Computed values

With r2SCAN+rVV10, we obtain for a gain peak (mostly the symmetric C-H stretch of CH3 bonded to In) in the infrared difference spectrum (after less before, reacting groups only, field normal to the surface, 20 cm-1 line width) of the step InMe3 → InMe2* + Me* on uncovered (0001) face of ruthenium (1.0 nm² surface cell) (remark: such values missed their lab check in r2SCAN+rVV10; the product may have lower forms) a harmonic frequency of 3014 1/cm.

With r2SCAN+rVV10, we obtain for the band of the twist of SiH2 bonded to C and Si (mixed with the antisymmetric Si-C stretch of C bonded to four Si; one mode per cell) at the reacting site after the step Si2H6(g) → Si2H5* + H* (at the two atoms of one dimer (bare Si and bare C)) on clean Si(001)-(2×1) surface (2.4 nm² surface cell) (remark: the product may have lower forms) a harmonic frequency of 772 1/cm.

With r2SCAN+rVV10, we obtain for a loss peak (mostly the O-H stretch of OH bonded to Ga and Mo) in the infrared difference spectrum (after less before, reacting groups only, field normal to the surface, 20 cm-1 line width) of the step O-H* + O-MoO2Cl* → (O)2MoO2* + HCl (earlier: MoO2Cl2 binds at O-H and loses Cl as HCl) on a-InGaZnO₄ surface at a coverage of 6.9 OH/nm² (1.2 nm² surface cell) (remark: such values missed their lab check in r2SCAN+rVV10; one small patch, and a learned potential made the glass; the product may have lower forms) a harmonic frequency of 3806 1/cm.

Calculations on N-site P next to N-site P in alpha-gallium(III) nitride (charge 0, Cs symmetry, local vibrational mode: the 3rd highest of 4, in a phonon gap) with PBEsol at r2SCAN's lattice (remark: its lab check passed, but had no case like this) yield a harmonic vibrational frequency of 465 1/cm.

With rev-vdW-DF2, we obtain for the band of the symmetric N-H stretch of NH2 bonded to Si (one mode per cell) at the reacting site after the step N-H* + Hf(NEtMe)4 → N-Hf(NEtMe)3* + HNEtMe on β-Si3N4(0001) with 6.0 NH2 and 6.0 NH per nm² (1.5 nm² cell) (remark: such values missed their lab check in r2SCAN+rVV10; the product may have lower forms) a harmonic frequency of 3375 1/cm.

With rev-vdW-DF2, we obtain for the band of the Hf-O stretch of OH bonded to Hf (mixed with the motion of the slab's own bonds; the higher in wavenumber of 2 such; one mode per cell) at the reacting site before the step O-H* + O-Hf(OH)3* → (O)2Hf(OH)2* + H2O (earlier: HfCl4 binds at O-H and loses Cl as HCl, then H2O replaces the grafted group's Cl with OH, releasing HCl (three times)) on a-SiO₂ surface at a coverage of 4.1 OH/nm² (1.5 nm² surface cell) (remark: such values missed their lab check in r2SCAN+rVV10; one small patch, and a learned potential made the glass; less sure, as it couples to atoms that were held) a harmonic frequency of 687 1/cm.

With PBEsol, we obtain for the band of the Co-C stretch of CH bonded to two C and Co (one mode per cell) at the reacting site after the step CoCp(CO)2 → Co(C5H5)(CO)* + CO* on uncovered (110) face of molybdenum (1.1 nm² surface cell) (remark: such values missed their lab check in r2SCAN+rVV10; the product may have lower forms) a harmonic frequency of 363 1/cm.

Calculations on the band of the bend of CH bonded to two C and Ir (the 5th highest in wavenumber of 5 such; 3 modes per cell) at the reacting site before the step C5H5* + H* → CpH (earlier: CpH dissociates at a bond to H) on uncovered (111) face of iridium (1.0 nm² surface cell) with PBEsol (remark: such values missed their lab check in r2SCAN+rVV10) yield an intensity-weighted mean harmonic frequency of 806 1/cm.

With PBEsol, we obtain for the band of the rock of CH3 bonded to Si (the 2nd highest in wavenumber of 3 such; 2 modes per cell) at the reacting site before the step O-SiMe3* + AlMe3 → O-AlMe2* + SiMe4 (earlier: SiMe3(NMe2) binds at O-H and loses NMe2 as HNMe2) on surface-hydroxylated α-Al₂O₃(0001) with bridge-bonded OH at an areal density of 15.3 nm⁻² (1.4 nm² surface cell) (remark: such values missed their lab check in r2SCAN+rVV10) an intensity-weighted mean harmonic frequency of 729 1/cm.

Calculations on B on Si's site next to Y on Hf's site in HfSiO4 in I41/amd (charge 0, Cs symmetry, local vibrational mode: the 3rd highest of 3, in a phonon gap) with RPBE at r2SCAN's lattice (remark: its lab check passed, but had no case like this) yield a harmonic vibrational frequency of 740 1/cm.

With PBEsol at r2SCAN's lattice, we obtain for the O self-interstitial next to the O self-interstitial in monoclinic zirconium oxide in P2₁/c (charge +1, at a 3-fold site of O, C1 symmetry, local vibrational mode: the 2nd highest of 2, mainly a stretch of O-O) (remark: its lab check passed, but had no case like this) a harmonic vibrational frequency of 920 1/cm.

Calculations on the band of the skeletal bend at N bonded to two C and two Cu (mixed with the rock of CH3 bonded to N; symmetric Cu-N stretch of N bonded to two C and two Cu; one mode per cell) at the reacting site after the step SiMe3(NMe2) → SiMe3* + NMe2* on uncovered (100) face of copper (1.0 nm² surface cell) with r2SCAN+rVV10 (remark: such values missed their lab check in r2SCAN+rVV10; the product may have lower forms) yield a harmonic frequency of 489 1/cm and an ω_harm (D in place of H) of 420 1/cm.

With r2SCAN, we obtain for In-site Be next to P-site S in zinc blende indium(III) phosphide (charge 0, C3v symmetry, local vibrational mode: the 3rd highest of 6, mostly of atoms other than the defect's Be, 2-fold degenerate, in a phonon gap) (remark: its lab check passed, but had no case like this) a harmonic vibrational frequency of 253 1/cm and a harmonic vibrational frequency (64-site supercell, single k-point) of 252 1/cm.

With HSE06 at r2SCAN's lattice, we obtain for Sb-site Si next to a Sb vacancy in cubic gallium(III) antimonide (charge +2, Cs symmetry, local vibrational mode: the highest of 3, mainly a stretch of Ga-Si) a harmonic vibrational frequency (64-site supercell, single k-point) of 387 1/cm.